Computed values

Compound; Space group; Theory; Remark; Lowest optical phonon at the zone centre (negative if imaginary) [cm⁻¹]
Ga6P3AsSb2; P3m1; PET-MAD-S 1.6 (machine-learned potential); -; 37.39
MnIrZn4; Immm; MACE-MPA-0 (machine-learned potential); not the ground state; 61.71
CdIrLi2; I4/mmm; PET-OMat-S (machine-learned potential); -; 87.44
MgHgSn2As4; I-4; GAM; -; 40.08